{"compound": "β-Si3N4 (0001) surface with NH2 and NH densities of 6.0 and 6.0 nm⁻², respectively", "system": "reaction N-Hf(C5H5)(NMe2)2* + NH3 → N-Hf(C5H5)(NH2)(NMe2)* + HNMe2 (co-reactant's ligand exchange; following N-H* + HfCp(NMe2)3 → N-Hf(C5H5)(NMe2)2* + HNMe2; the grafted Hf is bonded to one NH of the surface), 1.50 nm² cell", "method": "rev-vdW-DF2//r2SCAN+rVV10", "remark": "not checked against measurements", "energy of adsorption before reaction, with negative values for bound states [eV]": -0.30, "net reaction energy including product desorption, from separated reactants to separated products [eV]": 0.09, "reaction energy from separated reactants to separated products, best site found [eV]": -0.17, "energy change from separated reactants to products still adsorbed on the surface [eV]": 0.14, "desorption energy of the gaseous product [eV]": -0.05}